Simulation summary

Task: estimate the r2SCAN meta-GGA result for tetragonal YBi2O4Se in P4/mmm, no. 123.
Answer: mean Bader basin volume (Y) 12.0 Å³, mean Bader basin volume (Bi) 19.7 Å³, mean Bader basin volume (O) 13.2 Å³ and mean Bader basin volume (Se) 32.4 Å³